With rev-vdW-DF2, we obtain for the band of the Si-O stretch of O bonded to three Mg and Si (one mode per cell) at the reacting site after the step O-H* + SiMe3(NMe2) → O-SiMe3* + HNMe2 on hydroxylated MgO(111), with 13.1 bridging OH per nm² (0.9 nm² per periodic cell) (remark: not checked against measurements; the product may have lower forms) an IR intensity per cell with the field normal to the surface of 130 km/mol.
Calculations on the reaction [C4H9S]* + MoO2Cl2 → Cl* + [C4H9S]MoO2Cl at a full inhibitor layer of butanethiol (bound by BuSH + OH* → C4H9S* + H2O; 5.2 per nm²), less one molecule per cell, on amorphous InGaZnO4 film surface with an areal OH density of 6.9/nm² (in-plane cell area 1.16 nm²) with rev-vdW-DF2//r2SCAN+rVV10 (remark: not checked against measurements; one patch of a glass that a learned potential made; the separated products may be too high; the slab has a lower form) yield a net reaction energy with reactants and products at infinite separation of 0.17 eV.
Calculations on a surface Si atom (bonded to H and 2 Si, and to O of the adsorbate; 0.2 Å above the adsorbate-free surface's top heavy atom) beside reacted N2O (split into N2 (with no bond to the surface) and O (on Si)) on Si(111), with one H on each top Si atom (coverage 0.87 per nm²) with r2SCAN on r2SCAN+rVV10 geometries (remark: other products may be lower) yield an atoms-in-molecules (AIM) charge on Si in the ground state of 1.60 e and a Q_Bader of Si (final state, incl. core-hole charge) of 0.44 e.
Calculations on the gas-phase ion-pair formation e⁻ + MgCl(OSiMe3) → MgCl⁻ + OSiMe3⁺ (rearranged) + e⁻ with r2SCAN-D4//ωB97X-D3(BJ) (remark: not checked against measurements) yield a thermochemical reaction threshold ΔE(0 K) of 9.44 eV.
With PBEsol ΔSCF on r2SCAN+rVV10 geometries, we obtain for a surface Hf atom (bonded to 6 O, and to F of the adsorbate; 1.6 Å below the adsorbate-free surface's top heavy atom; one of 2 alike) beside intact adsorbed HfF4 on OH-terminated m-HfO2(-111) (terminal OH: 2.3 nm⁻², bridging OH: 2.3 nm⁻²) (θ = 0.76 nm⁻²) (remark: its lab check passed, but had no case like this; less sure for a transition metal in a compound) a Hf 4f7/2 CLS relative to the substrate component of 0.25 eV.
With HSE06 (partly with r2SCAN force constants) + T-matrix and Boltzmann transport, we obtain for Au_Si in zinc-blende GeSi (modeled as ordered, charge state q = -1, no phonon scattering by electrons or holes) (remark: the same calculation in r2SCAN missed its lab check on dopants that give free carriers; rough, as its electronic state depends on the k-points; the real, disordered material conducts heat much less well; the force constants are rough) a critical defect concentration for a 10% drop in κL at 300 K of 3.9e+17 per cm³ and a critical defect concentration for a 50% drop in κL at 300 K of 1.1e+19 per cm³.
Calculations on S_N in 2H-AlN (global-minimum configuration found for each charge state) with HSE06 (remark: not checked against measurements) yield a change in defect formation energy at -1.5% volumetric strain under hydrostatic deformation, charge state 0 of 291 meV, a change in defect formation energy at +1.5% volumetric strain under hydrostatic deformation, charge state 0 of -286 meV, a strain-induced shift in formation energy under -2% in-plane biaxial strain on (001), charge state q = 0 of 473 meV, a strain-induced shift in formation energy under +2% in-plane biaxial strain on (001), charge state q = 0 of -492 meV, a change in defect formation energy at -1% strain under uniaxial stress along [100] for charge state 0, most favorable orientation of 75 meV and a change in defect formation energy at +1% strain under uniaxial stress along [100] for charge state 0, most favorable orientation of -91 meV.
With r2SCAN ΔSCF on r2SCAN+rVV10 geometries, we obtain for a C atom (in a molecule with no bond to the surface; bonded to H and 2 C; one of 5 alike) of intact adsorbed aniline on amorphous SiO2 with 4.1 OH per nm² (coverage 0.69 per nm²) (remark: its lab check passed, but had no case like this; one small patch, and a learned potential made the glass; the surface is metastable, as it has a lower form) a C 1s BE (vs. E_vac of the adsorbate-free surface, one-point calibration to experiment) of 289.98 eV.
With r2SCAN+rVV10, we obtain for the 4H phase of NdInO3 (unstressed P31c structure) (remark: not checked against measurements; the 4H hexagonal cell is probably only metastable; the 4H hexagonal cell's phonons weren't tested) a shortest unit-cell edge of 5.743 angstrom, a second-longest lattice constant of 5.743 angstrom, a longest lattice parameter of 10.331 angstrom, a formula unit volume Vfu of 73.77 Å3 and a largest displacement magnitude u_max from ideal positions of 1.10 angstrom.
With r2SCAN+rVV10, we obtain for the reaction Si-H + H2O → Si-OH + H2 of one molecule with one Si-H bond in hydrogenated amorphous silicon carbon nitride (SiCN:H) with 21 at.% H (model composition Si46N32C26H28) (on average for 3 bonds taken as representative) (remark: barely checked against measurements; the glass is a bond-switching model; this glass's gap and easiest reactions may be those of defects; probably about 0.2 eV too low, to judge by coupled cluster on molecules; many such bonds gave no path) an energy of the transition state with respect to the separated reactants (free molecule and glass) of 1.40 eV and an Ea (from the molecule's lowest state next to the bond) of 1.83 eV.
Calculations on tantalum vacancy (v_Ta) diffusion in tantalum nitride (TaN) (#189) (self-diffusion, X-rich limits taken at the pure elements or where vacancies form spontaneously, without other compounds of the system) with optB86b-vdW on r2SCAN geometries (remark: the same calculation in r2SCAN missed its lab check; diffusion in real samples may be far faster) yield an activation energy of diffusion with equilibrium vacancies, Ta-rich of 6.24 eV and an activation energy of diffusion with equilibrium vacancies, N-rich of 3.56 eV.
With HSE06, we obtain for Na_In in bixbyite In2O3 (#206) (Wyckoff position 24d, coordinated by 6 O at an average distance of 2.19 Å) (remark: a charge may not be stable; the host's gap may be too narrow) an E(+/2+) - E_VBM of 0.15 eV and an E_CBM - E(+/2+) of 2.46 eV.
With rev-vdW-DF2, we obtain for the dissociation step *RhH(PF3) → *RhH + *PF3 on the (110) facet of RhAl terminated by both Al and Rh (remark: the barrier may be too low, as DFT didn't follow the whole path; an earlier saddle may be higher) a breaking Rh-F bond distance at the TS of 3.44 angstrom, a rigid-slab imaginary frequency at the first-order saddle point, given as a positive number of 24 cm^-1, a net adsorbate charge at the transition state from Bader analysis of -0.72 e and a ZPE difference between transition state and initial state of -0.03 eV.
Calculations on tetrakis(tert-butoxo)hafnium adsorbed on a full inhibitor layer of bis(dimethylamino)dimethylsilane (bound by SiMe2(NMe2)2 → SiC4H12N* + C2H6N*; 1.3 per nm²), less one molecule per cell, on clean (110) facet of W (1.48 nm² surface unit cell, gas-phase pressure of 10 Pa) with transition-state theory on optB88-vdW//r2SCAN+rVV10 (remark: not checked against measurements; crowded by its periodic images; with estimated vibrations) yield a log10 θeq of the intact molecule at 250 °C, neglecting reactions of -8.5.
Calculations on the transition state of the gas-phase silylation TaCl5 + SiH2Cl2 → Ta(SiHCl2)Cl4 + HCl (singlet path) with ωB97X-D3(BJ) yield a bond-breaking Ta···Cl distance of 2.70 angstrom, a Mayer bond index of the breaking Ta···Cl bond of 0.47, a bond-breaking H···Si distance of 1.97 angstrom, a Mayer bond index of the breaking H···Si bond of 0.17, a Ta-Si distance (forming bond) of 2.75 angstrom and a Mayer bond order of the forming Ta-Si bond of 0.72.
Calculations on the reaction cyclo[C(CH3)CH2CH2CHCH]* → MeCpH* + H* on Rh(211) (MeCpH: 1-methylcyclopentadiene) with harmonic transition-state theory on rev-vdW-DF2 (remark: this method missed its lab check on barriers) yield a base-10 logarithm of the forward reaction rate constant in s⁻¹ at 200 °C of 11.6, a base-10 logarithm of the forward reaction rate constant in s⁻¹ at 300 °C of 11.8, a base-10 logarithm of the forward reaction rate constant in s⁻¹ at 400 °C of 11.9 and a log10 of the reverse rate coefficient in s⁻¹ per surface site at 300 °C, for unit coverages of the reacting species of 6.9.
With PBEsol, we obtain for wz-AlN:Mg,Ti with 16.7% Mg and 16.7% Ti as percentages of all cation sites ((0001) film, εxx = εyy = -3%, single SQS cell (Al32Mg8Ti8N48)) (remark: the same calculation in HSE06 missed its lab check) a calculated Eg (counting any defect levels) of 1.4 eV.
Calculations on gaseous TMCTS⁺ (doublet, cation of: 2,4,6,8-tetramethylcyclotetrasiloxane) with ωB97X-D3(BJ) yield a minimum Hirshfeld spin population on a single CH3 group of 0.00, a max Hirshfeld ρ_spin on one CH3 group of 0.65, a minimum Hirshfeld spin population on a single SiH group of 0.00, a max Hirshfeld ρ_spin on one SiH group of 0.21, a minimum Hirshfeld spin population on any O atom of 0.00 and a highest Hirshfeld atomic spin density on any O atom of 0.07.
Calculations on dissociative electron ionisation of an isolated IrOBr3 molecule into IrOBr2⁺, atomic bromine and 2 outgoing electrons with r2SCAN-D4//ωB97X-D3(BJ) (remark: not checked against measurements) yield a thermochemical reaction threshold ΔE(0 K) of 11.02 eV.
Calculations on [MoO2(C4H3O5)(OH)]²⁻ in aqueous solution (octahedral, singlet, ligand bound by 1 alcohol O and 2 carboxyl O; ligand, in any protonation state: L-malate) with B3LYP-D4/C-PCM with 12 explicit outer waters yield a mean bond length from Mo to the ligand's alcohol O of 1.974 Å, a mean Mo–O_carboxyl distance of 2.298 angstrom, a mean Mo–oxo bond distance of 1.713 angstrom, a ⟨r(Mo–OOH)⟩ of 1.918 angstrom, a number of hydrogen bonds accepted from the solute by outer-shell water molecules of 1 and a nHB accepted from outer-shell waters of 9.
Calculations on interstitial oxygen in amorphous indium gallium zinc oxide (In:Ga:Zn = 5:1:6) (Fermi energy at the conduction band edge, ½O2 reference, site relaxing to an O–O peroxide dimer in the 0 charge state, with Ga at 1.88 Å and Zn at 1.98 Å on one end, two Zn at 1.98 and 2.01 Å on the other) with HSE06 (relaxed in HSE06) (remark: a learned potential made the glass; not checked against measurements, and a related check on crystals missed; one site in one model) yield a defect formation energy E^f[X^q] for q = 0 of 0.61 eV.
Calculations on slip by 1/6[11-2] on (111) in SiC (F-43m) (in the glide set, under 2% tensile biaxial strain in the plane) with r2SCAN (remark: not checked against measurements) yield an unstable SFE with out-of-plane relaxation only of 2752 mJ/m², a position of the unstable stacking fault as a fraction of the slip vector (normal relaxation only) of 0.5, a theoretical shear strength from the maximum slope of the γ-surface slip path, with relaxation only perpendicular to the slip plane of 48.11 GPa and a generalized stacking fault energy (GSFE) at the end of the slip path, relaxed only normal to the fault plane of 39.6 mJ/m².
Calculations on an O atom (bonded to 2 In and 1 Ga; 3.73 Å from the defect) at an O vacancy (charge 0; the missing O was bonded to 4 In; nearest metals In at 1.7 Å, In at 2.3 Å, In at 2.6 Å, In at 2.7 Å and Ga at 3.4 Å) in amorphous In-Ga-Zn oxide (In:Ga:Zn = 10:1:1) with r2SCAN (remark: such values missed their lab check; a learned potential made the glass; it may ionize in a larger cell) yield a nuclear quadrupole coupling constant C_Q of ¹⁷O of 4.40 MHz and an EFG asymmetry parameter η of 0.46.
Calculations on a freestanding rutile-type TiO2 (P42/mnm) nanosheet with (110) faces and a thickness of 4 cation layers ((2×1) surface cell of 38 Å², 1 H2O adsorbed per side) with one-shot HSE06 on r2SCAN+rVV10 orbitals and geometries (remark: the same calculation in r2SCAN+rVV10 missed its lab check) yield a surface energy per unit area (mean of both faces, relative to the crystal and free H2O at 0 K) of 0.2 J/m^2 and a total-energy change on adsorption per H2O added to the pristine slab (negative if stabilizing) of -0.669 eV.